Within DFT-PBEsol, the (001) face of Sn$_{6}$Rh$_{4}$La (I$\bar{4}$2m, no. 121) (4.8 Å slab) is found to have a density of states within about 0.2 eV of the Fermi level of 0.443 states/eV per atom.
Within DFT-HSE06, the (010) face of Ni$_{6}$Ir$_{2}$Mn (P$\bar{1}$, no. 2) (8.5 Å slab) (remark: not the ground state) is found to have a density of states within about 0.2 eV of the Fermi level of 0.313 states/eV per atom, a spin polarisation near the Fermi level of -29.97 % and a largest spin moment on one atom of 3.995 μB.